ZrPdAuIn in F-43m, +1% biaxial strain in the (111) plane
functional: MACE-MPA-0 (machine-learned potential)
energy relative to the unstrained structure: 2.341 meV per atom
average in-plane stress (tensile positive): 1.972 GPa